Within r²SCAN, GaPtSc (Pnma) (r2SCAN structure, axes b < a < c) is found to have a resistivity–mean free path product for transport along a, constant-λ approximation of 9.64 ×10⁻¹⁶ Ω m², a b-axis ρ₀λ figure of merit in the constant-mean-free-path approximation of 13.5 ×10⁻¹⁶ Ω m², a product of bulk resistivity and electron mean free path for current along c, with constant mean free path of 22.9 ×10⁻¹⁶ Ω m² and a ρ×λ figure of merit (constant mean free path, from the isotropic average of the conductivity tensor) of 13.5 ×10⁻¹⁶ Ω m².
Within r2SCAN + spin-orbit coupling, half-Heusler BiNiZr (r2SCAN structure) is found to have a ρ₀ × λ, isotropic constant electron mean free path of 14.1 ×10⁻¹⁶ Ω m².
Within TASK, o-RuScSi (remark: not checked against measurements) is found to have a resistivity–mean free path product for transport along a, constant-λ approximation of 24.6 ×10⁻¹⁶ Ω m², a b-axis ρ₀λ figure of merit in the constant-mean-free-path approximation of 9.77 ×10⁻¹⁶ Ω m², a product of bulk resistivity and electron mean free path for current along c, with constant mean free path of 13.1 ×10⁻¹⁶ Ω m² and a product of bulk resistivity and electron mean free path, averaged over current directions, with constant mean free path of 13.7 ×10⁻¹⁶ Ω m².
Within LAK, Cu3P (P63cm) (r2SCAN structure) is found to have a resistivity–mean free path product for transport along a, constant-λ approximation of 69.2 ×10⁻¹⁶ Ω m², a product of bulk resistivity and electron mean free path for current along c, with constant mean free path of 83.4 ×10⁻¹⁶ Ω m² and a ρ×λ figure of merit (constant mean free path, from the isotropic average of the conductivity tensor) of 73.4 ×10⁻¹⁶ Ω m².